Simulation summary

Compound & Space group & System & Method & Cleavage energy [J m⁻²] \\
\hline
Cr$_2$Te$_2$BrI & Pmm2, orthorhombic & 2D sheet, 1-layer-thick film & rVV10 & 0.36 \\
Ta$_5$S$_8$ & C2/m, monoclinic & 2D sheet, 2 ML & rev-vdW-DF2 & 0.44 \\